First-principles data

Q: What does r2SCAN give for CuAgI2 (space group P-4m2, No. 115) (remark: doubtful: it includes the strain energy of another functional's geometry)?
A: The ΔE_mix vs. F-43m CuI and F-43m AgI is 9.176 meV/atom.

Task: estimate the HSE06 result for substitutional aluminum on the silicon site (Al_{Si}) (site 4 of 5) in GeSi5N8 (space group Pm, No. 6) (1 of 10 replaced).
Answer: computed largest energy gap near the Fermi level 4.913 eV, computed energy separation between the highest filled and lowest empty states 0.000 eV and largest local magnetic moment (spin contribution) 0.224 μB

Q: What does PBEsol give for Zr3Cu3PdSi2 (space group P-62m, No. 189)?
A: The formation energy from the elements is -0.64 eV per atom.

Q: What does PBE+D3(BJ) give for Sc4SbAs3Se8Te4 (space group R3m, No. 160)?
A: The volume is 24.6 Å^3/atom.

Q: What does PBE+D3(BJ) give for ZrSnS4 (space group P2/m, No. 10) (remark: doubtful)?
A: The polycrystalline shear modulus in the Voigt-Reuss-Hill approximation is 21.47 GPa, the Young's modulus (Voigt–Reuss–Hill average) is 53.70 GPa and the isotropic Poisson ratio (VRH) is 0.251.

Task: estimate the PBE result for GaAl2BN4 (space group Aem2).
Answer: volume 9.6 Å^3/atom

Task: estimate the vdW-DF2 result for a neutral O vacancy (6-fold site) in RbNaH2O2 (space group Pm) (36-atom cell, from the pure elements) (remark: doubtful: it includes the strain energy of another functional's geometry).
Answer: E_f 3.70 eV

Q: What does PBE0@PBE give for a layered α-LiAlO2(11-20) slab (t_film = 4.2 Å)?
A: The E_vac − E_CBM is 2.03 eV.

Task: estimate the BLYP result for a VNbC2(10-10) slab (space group R-3m, No. 166) (t_film = 4.4 Å).
Answer: average DOS within approximately ±0.2 eV of the Fermi level 0.529 states/eV per atom

Q: What does PBEsol give for NaGaTe2 (space group I4/mcm, No. 140)?
A: The bulk modulus B is 26 GPa.

Q: What does SevenNet-l3i5 (machine-learned potential) give for a neutral vacancy on the hafnium sublattice (V_{Hf}) in beta-HfNCl (24-atom simulation cell, with respect to the elemental phases) (remark: doubtful: it includes the strain energy of another functional's geometry)?
A: The E_f is 10.74 eV.

Q: What does r2SCAN+rVV10+SOC give for an ultrathin sheet of HfSTe (space group P3m1, No. 156) (thickness of 2 layers)?
A: The electron work function is 4.80 eV.

Q: What does PBE give for an ε-Ag3Sn(100) slab (t_film = 9.6 Å) (remark: doubtful: it includes the strain energy of another functional's geometry)?
A: The surface formation energy is 0.49 J/m².

As measured, MgGeO3 (phase not stated) has a formation enthalpy of -1208.3 kJ/mol (298 K).
Q: What does TPSS give for MgGeO3 (space group C2/m, No. 12) (remark: doubtful: it includes the strain energy of another functional's geometry)?
A: The formation energy from the elements is -2.14 eV per atom.

Q: What does PBE give for an InAlS3(10-10) slab (space group R-3, No. 148) (t_film = 5.5 Å)?
A: The VBM depth below vacuum is 6.37 eV.

Task: estimate the rev-vdW-DF2 result for the (11-20) surface of HfN (space group P63mc) (6.9 Å film).
Answer: average DOS within approximately ±0.2 eV of the Fermi level 0.442 states/eV per atom